[HSE06] rhombohedral SbAsTeSe2 (space group R3m): theoretical E_g (direct) = 0.25 eV, theoretical E_gap with SO coupling = 0.09 eV
[r²SCAN+rVV10] rhombohedral InGaO2(0001) slab (space group R-3m): surface energy γ = 0.77 J/m²
[r2SCAN] monoclinic Zr6C5O (space group C2/m): B_0 = 227 GPa
[r2SCAN] tetragonal TmAgMo2O8 (space group P4/nnc), no spin (remark: 4f levels left out): theoretical E_g = 2.69 eV